DFT results

crystal  symmetry  case  experimental value  method  remark  result
RuVW  P4/nmm  (100)-oriented surface, 4.5 Å film  -  DFT (r2SCAN)  doubtful  average nearest-neighbor distance 2.447 Å; film thickness t from the outermost nuclear positions 3.563 Å; shortest nearest-neighbor distance 2.378 Å
Co4RuZr5  P4/mmm  (110)-oriented surface, 6.7 Å film  -  r2SCAN+rVV10  -  electron work function 4.13 eV
Al2BaBi2O7  R32  Sn-on-Bi substitution, 1 in 8  -  PET-OMat-S (machine-learned potential)  -  substitution energy 0.17 eV
Ge5Si  P21/m  -  -  r2SCAN-L  -  electron effective mass 0.12 m_e
AsBi2S  R-3m  -  -  PET-OMat-S (machine-learned potential)  -  formation energy -0.04 eV atom⁻¹
AuBr6K  P-1  neutral K vacancy defect, 32-atom cell  -  DFT (r2SCAN)  doubtful: the moment doesn't fit the electron count, so bands are partly filled on this k-mesh  total magnetic moment per cell 0.726 μ_B; largest local magnetic moment (spin contribution) 0.038 μ_B
AgCdAlTe3  Cm  -  -  DFT-PBEsol  -  cell volume per atom 31.3 A^3/atom
Br5NiRb2  I4mm  -  -  hybrid DFT (HSE06)  -  cell volume per atom 35.8 A^3/atom
GeTe4Ti  Cmc2_1  nanosheet, 1 layer  -  r2SCAN+rVV10+SOC  doubtful: it includes the strain energy of another functional's geometry  formation energy -0.35 eV atom⁻¹
AsTeU  P4/nmm  (100)-oriented surface, 6.1 Å film  bulk AsTeU (UGeTe type, I4/mmm): band gap = 0 eV (metallic, no gap)  PBEsol+SOC  -  calculated bandgap 0.00 eV
Ru4NiAl5  C2/m  -  -  DFT (r2SCAN)  -  density 7.654 g/cm³; average nearest-neighbor distance 2.534 Å; unit-cell parameter a 12.57 Å; lattice constant b 4.188 Å; c lattice constant 5.122 Å; β (conventional cell) 105.9 °
Pt2Sn3  P63/mmc  Ni substituting for Sn (10-fold site), 16.7% Ni  -  DFT-PBEsol  -  unit-cell parameter a 4.199 Å; c lattice constant 13.24 Å; ⟨d_NN⟩ (dopant site, 10-fold coordination) 2.905 Å; atomic volume change ΔΩ/Ω_0 -5.325 %
Br6Cs2Mn  Fm-3m  (110)-oriented surface, 11.2 Å film  -  r2SCAN+rVV10  -  total magnetic moment per atom 0.33 Bohr magnetons per atom
AgTe2Tl3  P2_1/c  (010)-oriented surface, 11.1 Å film  -  PET-OMAD-S (machine-learned potential)  -  E_surf 0.33 J m-2
In7N2PAs4  Imm2  neutral P-on-In antisite (site 5 of 7), 28-atom cell, from the pure elements  -  DFT-PBEsol  -  ΔE_f 0.32 eV
Br2Cs2I4Ta  C2/m  -  -  SevenNet-l3i5 (machine-learned potential)  -  incompressibility 8 GPa